Calculated properties

| crystal | system | functional | mean Bader charge of Sc [e] | mean Bader charge of Hf [e] | mean Bader charge of O [e] |
|---|---|---|---|---|---|
| antipolar Pbca phase of HfO2 with Sc substituted on 12.5% of the cation sites and 3.12% of the O sites vacant for charge compensation | in-plane cell vectors of the polar phase's (001) plane scaled by +2% biaxial strain, own orientation of lowest energy, one special quasi-random Hf28Sc4O62 cell | r2SCAN+rVV10 | 2.13 | 2.72 | -1.37 |